Calculated properties

When polar orthorhombic (Pca21) HfO2 with uncompensated vacancies on 3.12% of the O sites ((001) film at -2% biaxial strain, Hf32O62 cell, uniform polarization reversal through the tetragonal structure) is calculated with r2SCAN+rVV10 (remark: this method missed its lab check; real films switch at far lower fields), the forward intrinsic coercive field (maximum-slope estimate from the switching path) is 19.6 MV/cm and the intrinsic coercive field from the maximum slope of the switching path, backward is 19.5 MV/cm. When polar o-Hf₀.₅Zr₀.₅O₂ with 3.12% of the cations replaced by Sr and 1.56% of the O sites left vacant as compensation ((111) film at +1% biaxial strain, one quasi-random Zr16Hf15SrO63 cell, uniform polarization reversal with oxygen crossing the cation planes, through Pbcm) is calculated with GGA-PBEsol (remark: the same calculation in r2SCAN+rVV10 missed its lab check; real films switch at far lower fields), the forward intrinsic coercive field (maximum-slope estimate from the switching path) is 18.4 MV/cm and the intrinsic coercive field from the maximum slope of the switching path, backward is 16.8 MV/cm. We ran GGA-PBEsol on polar o-HfO₂ with 3.12% of the cations replaced by Be and 1.56% of the O sites left vacant as compensation ((001) film at 0% biaxial strain, one quasi-random Hf31BeO63 cell, uniform polarization reversal through the tetragonal structure) (remark: the same calculation in r2SCAN+rVV10 missed its lab check; the tetragonal structure is distorted; real films switch at far lower fields) and found that its forward intrinsic coercive field (maximum-slope estimate from the switching path) is 11.4 MV/cm and its intrinsic coercive field from the maximum slope of the switching path, backward is 13.0 MV/cm. We ran r²SCAN on w-Al₀.₆₇Sc₀.₃₃N:Y with Y at 16.7% of cation sites ((0001) film at -3% biaxial strain, one quasi-random Al24Sc16Y8N48 cell, uniform polarization reversal through the layered hexagonal structure) (remark: the same calculation in r2SCAN+rVV10 missed its lab check; real films switch at far lower fields) and found that its forward intrinsic coercive field (maximum-slope estimate from the switching path) is 42.8 MV/cm and its intrinsic coercive field from the maximum slope of the switching path, backward is 42.3 MV/cm. We ran r2SCAN+rVV10 on Mg,Mo-codoped polar orthorhombic HfO₂ (Pca2₁) with 6.25% Mg and 6.25% Mo on the cation sites (stress-free, one quasi-random Hf28Mg2Mo2O64 cell, uniform polarization reversal with oxygen crossing the cation planes, through Pbcm) (remark: this method missed its lab check; real films switch at far lower fields) and found that its forward intrinsic coercive field (maximum-slope estimate from the switching path) is 16.6 MV/cm and its intrinsic coercive field from the maximum slope of the switching path, backward is 15.6 MV/cm. When Hf₀.₅Zr₀.₅O₂ in space group Pca2₁ (No. 29) ((101) film at +1% biaxial strain, one quasi-random Hf16Zr16O64 cell, uniform polarization reversal with oxygen crossing the cation planes, through Pbcm) is calculated with DFT-LDA (remark: the same calculation in r2SCAN+rVV10 missed its lab check; real films switch at far lower fields), the forward intrinsic coercive field (maximum-slope estimate from the switching path) is 17.7 MV/cm and the intrinsic coercive field from the maximum slope of the switching path, backward is 17.7 MV/cm. When polar orthorhombic (Pca21) HfO2 with Y on 6.25% of the cation sites and compensating vacancies on 1.56% of the O sites ((111) film at 0% biaxial strain, one quasi-random Hf30Y2O63 cell, uniform polarization reversal through the tetragonal structure) is calculated with GGA-PBEsol (remark: the same calculation in r2SCAN+rVV10 missed its lab check; real films switch at far lower fields), the forward intrinsic coercive field (maximum-slope estimate from the switching path) is 14.1 MV/cm and the intrinsic coercive field from the maximum slope of the switching path, backward is 12.8 MV/cm. When GaN (wurtzite), Li content 16.7% and Ta content 16.7% of cation sites (stress-free, one quasi-random Ga32Li8Ta8N48 cell, uniform polarization reversal through the layered hexagonal structure) is calculated with GGA-PBEsol (remark: the same calculation in r2SCAN+rVV10 missed its lab check; real films switch at far lower fields), the forward intrinsic coercive field (maximum-slope estimate from the switching path) is 14.6 MV/cm and the intrinsic coercive field from the maximum slope of the switching path, backward is 16.6 MV/cm. When Mg,Mo-codoped polar orthorhombic HfO₂ (Pca2₁) with 3.12% Mg and 3.12% Mo on the cation sites (stress-free, one quasi-random Hf30MgMoO64 cell, uniform polarization reversal with oxygen crossing the cation planes, through Pbcm) is calculated with GGA-PBEsol (remark: the same calculation in r2SCAN+rVV10 missed its lab check; real films switch at far lower fields), the forward intrinsic coercive field (maximum-slope estimate from the switching path) is 18.5 MV/cm and the intrinsic coercive field from the maximum slope of the switching path, backward is 18.8 MV/cm. When polar o-ZrO₂ with 3.12% of the cations replaced by Zn and 1.56% of the O sites left vacant as compensation ((001) film at -2% biaxial strain, one quasi-random Zr31ZnO63 cell, uniform polarization reversal through the tetragonal structure) is calculated with GGA-PBEsol (remark: the same calculation in r2SCAN+rVV10 missed its lab check; real films switch at far lower fields), the forward intrinsic coercive field (maximum-slope estimate from the switching path) is 8.5 MV/cm and the intrinsic coercive field from the maximum slope of the switching path, backward is 6.7 MV/cm. When anion-substituted WZ Al₀.₇₅Sc₀.₂₅N ([As] = 8.33% of anions) (stress-free, one quasi-random Al36Sc12N44As4 cell, uniform polarization reversal through the layered hexagonal structure) is calculated with DFT-LDA (remark: the same calculation in r2SCAN+rVV10 missed its lab check; real films switch at far lower fields), the forward intrinsic coercive field (maximum-slope estimate from the switching path) is 21.4 MV/cm and the intrinsic coercive field from the maximum slope of the switching path, backward is 19.9 MV/cm. We ran GGA-PBEsol on Y,Nb-codoped polar orthorhombic HfO₂ (Pca2₁) with 6.25% Y and 6.25% Nb on the cation sites ((001) film at +2% biaxial strain, one quasi-random Hf28Y2Nb2O64 cell, uniform polarization reversal with oxygen crossing the cation planes, through Pbcm) (remark: the same calculation in r2SCAN+rVV10 missed its lab check; real films switch at far lower fields) and found that its forward intrinsic coercive field (maximum-slope estimate from the switching path) is 16.8 MV/cm and its intrinsic coercive field from the maximum slope of the switching path, backward is 16.8 MV/cm.